Computed values

Calculations on 3.7 HF nm⁻² on initially bare 4H-SiC(11$\bar{2}$0) (surface unit cell of 1.07 nm²) with r²SCAN+rVV10 (remark: this method missed its lab check on level shifts) yield a ΔV$_{vac}$ relative to the unmodified surface, referenced to the bulk-like potential in the slab interior of 0.12 eV.

With harmonic transition-state theory on RPBE//rev-vdW-DF2, we obtain for the reaction Al(dmap)I* → AlI* + dmap* on Al/Cu-terminated η2-CuAl(001) (axes b < c < a) (dmap: 1-dimethylamino-2-propoxide) (remark: DFT didn't follow the whole path) a log₁₀ of the forward rate constant k$_{f}$ (s⁻¹) at 200 °C of 1.9, a log₁₀ of the forward rate constant k$_{f}$ (s⁻¹) at 300 °C of 3.8, a log₁₀ of the forward rate constant k$_{f}$ (s⁻¹) at 400 °C of 5.2 and a log10 of the reverse rate constant in s⁻¹ at 300 °C, per site at unit coverages of 8.1.

With HSE06 hybrid DFT, we obtain for H interstitial near the Si(110) interface with SiO$_{2}$ (0.3 Å into Si from interface 1, q=+1 bonding 1 Si, q=-1 bonding 1 Si, E$_{F}$ at VBM(Si), H$_{2}$ molecule reservoir) (remark: one site in one model; not checked against measurements) an E$_{f}$ (q = +1) of 0.20 eV and an E$_{f}$ (q = -1) of 2.07 eV.

Calculations on an Al atom (bonded to 5 O at 1.75 to 2.08 Å; bonded to the added O; 2.1 Å into the amorphous Al2O3 from the interface) at interstitial O (charge -2; 0.3 Å into the amorphous Al2O3 from the interface) in a stack of amorphous InGaZn$_{4}$O$_{7}$ with an amorphous Al$_{2}$O$_{3}$ overlayer with r²SCAN ΔSCF on HSE06 geometries (remark: atoms' shifts narrowly missed their lab check; one small model of the interface; includes a wider rearrangement of the stack; atoms move off their sites; the frozen core made Al's shifts 12% off in test molecules) yield an Al 2p binding energy shift relative to the average inside the defect-free amorphous Al$_{2}$O$_{3}$ of -0.56 eV.

With r²SCAN+rVV10, we obtain for the band of the rock of CH3 bonded to N (one mode per cell) at the reacting site after the step O-H* + (O)2Hf(NEtMe)2* → (O)3Hf(NEtMe)* + HNEtMe (earlier: Hf(NEtMe)4 binds at O-H and loses NEtMe as HNEtMe, then the grafted group loses NEtMe as HNEtMe to another O-H) on amorphous SiO$_{2}$ slab bearing 4.1 OH per square nanometer of surface (1.5 nm² supercell) (remark: such values missed their lab check in r2SCAN+rVV10; one small patch, and a learned potential made the glass; the product may have lower forms) a harmonic frequency of 1131 cm^-1.

Calculations on an O atom (bonded to 4 In; 3.68 Å from the defect) at an O vacancy holding two H (charge +2; as one H on metal and a hydroxyl; the missing O was bonded to 4 In; nearest metals In at 2.0 Å, In at 2.3 Å, In at 2.4 Å, In at 2.9 Å and In at 4.0 Å) in amorphous In2O3 with HSE06 on r²SCAN geometries (remark: such values missed their lab check; a learned potential made the glass) yield a ¹⁷O NMR quadrupolar coupling parameter C_Q of 3.73 MHz.

Calculations on one Ar atom in SnO$_{2}$ glass (at one cell's bottleneck, in a ring of 5 Sn and 5 O atoms, centred 1.1 Å from the nearest atom of the undisturbed glass, closest contact Ar to O 2.54 Å) with transition-state theory on r²SCAN+rVV10 (remark: not checked against measurements; a learned potential made the glass; bonds of the glass change; a lower path may be missing; uncertain by an order of magnitude or more; a real film may be far more permeable) yield a log10 permeability coefficient (mol m⁻¹ s⁻¹ Pa⁻¹) for that cell at 25 °C, dilute gas of -98.4, a log10 permeability coefficient (mol m⁻¹ s⁻¹ Pa⁻¹) for that cell at 200 °C, dilute gas of -67.3 and a log10 permeability coefficient (mol m⁻¹ s⁻¹ Pa⁻¹) for that cell at 400 °C, dilute gas of -51.5.

Calculations on an O atom (bonded to 1 In, 1 Ga and 1 Zn; 3.91 Å from the defect) at interstitial H (charge -1; as a hydroxyl; nearest metals Ga at 2.5 Å, In at 2.6 Å, Zn at 2.6 Å, Zn at 3.0 Å and In at 3.1 Å) in amorphous In-Ga-Zn oxide (In:Ga:Zn = 3:2:1) with r2SCAN meta-GGA (remark: such values missed their lab check; a learned potential made the glass; it may ionize in a larger cell; metals trap two of the electrons, and in HSE06 such forms are almost never as stable as charge +1; includes a lasting rearrangement of the glass) yield a ¹⁷O NMR quadrupolar coupling parameter C_Q of 5.17 MHz and an electric field gradient asymmetry parameter of 0.52.

Calculations on Hf_Zn at the 180° (21$\bar{3}$0) domain wall in wurtzite ZnO (an IDB* broken by a kink at every 2.5 cells, which steps forward by shifting these kinks along, carrying one defect of charge +2 on every 89 Å² of wall) with HSE06 on r²SCAN+rVV10 geometries (remark: not checked against measurements; uncorrected for its images' field, which can attract the wall) yield a defect-to-DW binding energy (positive means attraction) of 0.300 eV and an absolute energy difference between the two domains of 0.001 eV.

Calculations on out-diffusion of nitrogen at the stepped (10$\bar{1}$5) surface of ruthenium (nitrogen overlayer of 4.9 atoms/nm² (5 per cell), most loosely bound atom migrating from its most stable interstitial site in the top 2.15 Å to its most stable adsorption site, others left adsorbed) with BEEF-vdW + harmonic transition-state theory on rescaled rev-vdW-DF2 geometries and vibrations (remark: not checked against measurements; a lower route may have been missed) yield a base-10 logarithm of the rate constant in s⁻¹ at 200 °C of 9.0, a base-10 logarithm of the rate constant in s⁻¹ at 300 °C of 9.7 and a base-10 logarithm of the rate constant in s⁻¹ at 400 °C of 10.3.

Calculations on bulk layered hexagonal (P63/mmc) GaN with r²SCAN+rVV10 (remark: not checked against measurements) yield a volume per cation of 22.32 Å³ and a total energy minus that of bulk wurtzite (B4, P63mc) of 491.3 meV per cation.

Calculations on the aqueous reaction NH2OH + H16OSi10 (SMILES O[SiH]1[SiH]2[SiH2][SiH]3[SiH2][SiH]([SiH2]2)[SiH2][SiH]1[SiH2]3) → H19NO2Si10 (SMILES NO[SiH](O)[SiH]1[SiH2][SiH]2[SiH2][SiH2][SiH2][SiH]([SiH2]2)[SiH2]1) (un-ionized molecules at 1 M in pure water, without explicit solvation) with ωB97M-V/C-PCM//B3LYP-D4 (remark: checked against only a few measurements) yield a Gibbs free energy change for the reaction at 25 °C of -49.5 kJ mol⁻¹.

With CCSD(T)//ωB97X-D3(BJ), we obtain for the gas-phase ion-pair formation e⁻ + SiMe3(OtBu) → SiMe2(OtBu)⁺ + CH3⁻ + e⁻ (remark: not checked against measurements) a thermochemical threshold E$_{th}$(0 K) of 9.67 eV.

With HSE06 hybrid DFT, we obtain for Ca on Al's site next to N on O's site in α-Al2O3 (R-3c) (in its lowest form at each charge) (remark: not checked against measurements) a relaxation volume in charge state -1 with the Fermi level at the valence band maximum of 15.0 Å3 and a relaxation volume in charge state -1 with the Fermi level at the conduction band minimum of 6.8 Å3.

With HSE06 ΔSCF on r²SCAN+rVV10 geometries, we obtain for a surface Si atom (bonded to 2 Cl, and to 2 F of the adsorbate; 2.4 Å above the adsorbate-free surface's top heavy atom) beside reacted ClF3 (split into Cl (on Si), 2 × F (on Si) and Cl2FSi (with Cl2Si from the slab, with no bond to the surface)) on Cl-terminated Si(111) (one Cl per top-layer Si atom) (surface coverage 0.87 nm⁻²) (remark: other products may be lower) a Si 2p3/2 binding energy (referenced to the vacuum level of the adsorbate-free surface, calibrated to one measured line) of 109.91 eV and a Si 2p3/2 chemical shift referenced to the substrate's own Si 2p3/2 line of 4.69 eV.

Calculations on SiH3CH3 adsorbed on Si-terminated tetragonal MoSi2(112) precovered with 2.4 (CH3)3CN per nm² (1.65 nm² cell) with r²SCAN+rVV10//rev-vdW-DF2 (remark: the same calculation in rev-vdW-DF2 missed its lab check on clean surfaces; the clean surface's cell may differ in width) yield a change in adsorption energy relative to the clean surface (positive = weaker binding) of 0.03 eV.

With HSE06 hybrid DFT, we obtain for an N atom (bonded to 1 Si at 1.78 Å, 1 Al at 1.92 Å and 2 Ga at 1.99 to 2.07 Å; 0.0 Å from the defect's centre; 0.6 Å into the Al0.25Ga0.75N from the interface at the N face (000-1) of Al0.25Ga0.75N) at an N dangling bond (backed by two Ga and one Al) (charge +1; 0.6 Å into the Al0.25Ga0.75N from the interface at the N face (000-1) of Al0.25Ga0.75N) in a stack of Si3N4 on the polar faces of Al0.25Ga0.75N (remark: one small model of the interface; the defect has rebonded away from its first site) a q_N (IAO, ground state) of -0.95 e.

With DFT (PBEsol), we obtain for 3-atom Sb cluster on the clean buckled-dimer Ge(100)-p(2×2) surface (lowest total energy among the structures sampled, no cluster-surface reaction) (remark: the same calculation in r2SCAN+rVV10 missed its lab check) a binding energy per atom relative to free atoms (positive = bound) of 3.24 eV.

Calculations on a cluster of 6 indium atoms on the molybdenum (110) surface with half a monolayer of oxygen ordered (2×1) in threefold hollow sites (unreacted adsorbed state) with DFT (PBEsol) (remark: the same calculation in r2SCAN+rVV10 missed its lab check; a larger cell may hold a lower, longer shape) yield an energy of the heaped or upright form relative to the flat-lying form of 0.45 eV.

With r2SCAN meta-GGA, we obtain for O bound to the Al vacancy in cubic platinum dialuminide (No. 225) (remark: not checked against measurements; the lowest interstitial has a host atom off its site, which may take a high barrier to reach; in the undisturbed crystal it would dissolve less, bind to vacancies more strongly and perhaps move faster) a log₁₀ c$_{v}$ for 50% O trapping at 100 °C (c$_{v}$ in vacancies per host atom) of -3.7, a log₁₀ c$_{v}$ for 50% O trapping at 400 °C (c$_{v}$ in vacancies per host atom) of -1.9 and a log₁₀ c$_{v}$ for 50% O trapping at 800 °C (c$_{v}$ in vacancies per host atom) of -1.1.

With HSE06 ΔSCF on r²SCAN geometries, we obtain for an In atom (neighbours O at 2.02, 2.07, 2.09 and 2.13 Å; nearest metal In at 3.20 Å; 3.0 Å from the defect) at interstitial H (charge +1; as a hydroxyl; nearest metals Zn at 2.4 Å, In at 2.7 Å, In at 2.8 Å, In at 3.0 Å and In at 3.5 Å) in amorphous In-Zn oxide (In:Zn = 5:1) (remark: not checked against measurements; a learned potential made the glass; without the cell's charged background, about 0.2 eV higher per unit of positive charge) an E$_{B}$(In 3d) − ⟨E$_{B}$(In 3d, defect-free film)⟩ of 0.45 eV.

Calculations on a silicon-on-hafnium antisite defect adjacent to a silicon-on-hafnium antisite defect in zircon-type hafnium(IV) silicate (charge +2, spin 1, about C1 symmetry, nucleus: O with 1 Si at 1.63 Å and 2 Hf at 2.12 to 2.33 Å, 4.45 Å from the atom with the most spin) with PBEsol on HSE06 geometries yield an isotropic hyperfine interaction with the oxygen-17 nucleus of -3.71 MHz, a ¹⁷O anisotropic HFCC A$_{aniso}$ (A∥ = A$_{iso}$ + 2A_aniso) of -6.41 MHz, a ¹⁷O quadrupole coupling constant of -2.24 MHz and a spin-up minus spin-down electron count in the atom's Voronoi cell of 0.080 electrons.

Calculations on an O atom (bonded to 2 Ga and 1 Zn; 2.88 Å from the defect) at an O vacancy holding one H (charge +1; as H on metal; the missing O was bonded to 1 Ga and 3 Zn; nearest metals Zn at 1.7 Å, Zn at 2.0 Å, Ga at 2.1 Å, Zn at 2.9 Å and Ga at 3.4 Å) in amorphous oxide of Ga and Zn in the atomic ratio 1:1 with r2SCAN meta-GGA (remark: not checked against measurements; a learned potential made the glass; without the cell's charged background, about 0.2 eV higher per unit of positive charge; with the core hole its sign may differ) yield an initial-state contribution to the O 1s binding energy shift from the average over O atoms in the defect-free film of -0.44 eV and an initial-state contribution to the O 1s binding energy shift, referenced to the same atom with no defect present of 0.03 eV.

Calculations on C on O's site in monoclinic ZrO2 (P21/c) (on the O site with 3 Zr neighbours at a mean 2.09 Å, net spin 1 μB at charge +3 and 2 μB at charge +2) with r²SCAN + one-dimensional multiphonon theory with HSE06 coupling (remark: it has rearranged away from the named sites; one charge is never the lowest (negative U); the spin is unsure; one vibration describes it poorly; the host also self-traps holes; from an extrapolated curve; the repulsion is overstated; such values missed their lab check badly, and real capture can be far faster) yield a direct MPE hole capture cross section at room temperature (initial charge +2) of 3e-22 cm².

With PBEsol on rescaled r²SCAN geometries, we obtain for S bound to the N vacancy in hexagonal tantalum(III) nitride (No. 187) (remark: not checked against measurements; the small cell strains the interstitial, raising its energy) a log₁₀ c$_{v}$ for 50% S trapping at 100 °C (c$_{v}$ in vacancies per host atom) of -119.6, a log₁₀ c$_{v}$ for 50% S trapping at 400 °C (c$_{v}$ in vacancies per host atom) of -66.1 and a log₁₀ c$_{v}$ for 50% S trapping at 800 °C (c$_{v}$ in vacancies per host atom) of -41.3.

Calculations on gaseous NEtMe2 (name: ethyldimethylamine) with G0W0@ωB97X-D3(BJ)//ωB97X-D3(BJ) (remark: not checked against measurements) yield a binding energy of occupied level 11, counted from the highest, with levels of like energy grouped of 21.4 eV, a binding energy of occupied level 12, counted from the highest, with levels of like energy grouped of 22.9 eV, a binding energy of occupied level 13, counted from the highest, with levels of like energy grouped of 24.1 eV and a binding energy of occupied level 14, counted from the highest, with levels of like energy grouped of 28.5 eV.

With HSE06 hybrid DFT, we obtain for a tantalum-for-hafnium substitution adjacent to a tin-for-hafnium substitution in baddeleyite-type hafnium dioxide (charge 0, spin 1/2, about C1 symmetry, nucleus: O with 3 Hf at 2.14 to 2.21 Å and 1 Sn at 2.21 Å, 2.21 Å from the atom with the most spin) (remark: this charge is never the stable one) an integrated p spin density inside the atomic PAW sphere of 0.052 electrons.

Calculations on the protonolysis reaction NiCl$_{2}$(g) + CH$_{3}$CH$_{2}$OH(g) → Ni(CH$_{3}$CH$_{2}$O)Cl(g) + HCl(g) with collision-limit rate theory on ωB97M-V//ωB97X-D3(BJ) (remark: this method missed its lab check on rates; no saddle was found, and the real rate may be far lower) yield a decadic logarithm of an upper limit on the probability that a collision results in reaction at 100 °C in the high-pressure limit of -7.4, a decadic logarithm of an upper limit on the probability that a collision results in reaction at 200 °C in the high-pressure limit of -5.8, a decadic logarithm of an upper limit on the probability that a collision results in reaction at 300 °C in the high-pressure limit of -4.8 and a decadic logarithm of an upper limit on the probability that a collision results in reaction at 400 °C in the high-pressure limit of -4.1.

Calculations on B on Zn's site in ZnTe (F-43m) (charge +1, no free-carrier scattering, 1e20 defects/cm³) with r²SCAN + T-matrix and Boltzmann transport (remark: this method missed its lab check on dopants that give free carriers; the defect's scattering is probably a little low) yield a lattice thermal conductivity (T = 300 K, boundary mean free path Λ$_{b}$ = 20 nm) of 2.54 W/(m K), a lattice thermal conductivity (T = 300 K, boundary mean free path Λ$_{b}$ = 100 nm) of 5.11 W/(m K) and a lattice thermal conductivity (T = 300 K, boundary mean free path Λ$_{b}$ = 1000 nm) of 9.97 W/(m K).

With r²SCAN ΔSCF on HSE06 geometries, we obtain for a Si atom (bonded to 4 O at 1.59 to 1.63 Å; 3.4 Å from the defect's centre; 2.5 Å into the amorphous SiO2 from the interface) at interstitial H (charge -1; 0.1 Å into the Si0.75Ge0.25 from the interface) in a stack of SiO$_{2}$/Si$_{0.75}$Ge$_{0.25}$(110) strained to Si (remark: atoms' shifts narrowly missed their lab check; one small model of the interface; the frozen core made Si's shifts 12% too large in test molecules; includes this model's interface dipole) a Si 2p CLS vs. the mean BE in the defect-free Si$_{0.75}$Ge$_{0.25}$ interior of 2.81 eV.

Calculations on AlH(Me-amd) adsorbed on Al-terminated Ni2Al3(10-11) (Me-amd: N,N'-dimethylacetamidinate) with rev-vdW-DF2 yield a ΔΦ upon adsorption (1 adsorbate per 1.21 nm²) of -0.19 eV and a harmonic ν$_{max}$ of the adsorbate of 3002 cm^-1.

With binary-encounter-Bethe (BEB) theory on G0W0 levels//ωB97X-D3(BJ), we obtain for gaseous 1,3-C4F6 (name: hexafluoro-1,3-butadiene) (remark: not checked against measurements) an electron ionization (EI) cross-section peak energy of 110 eV.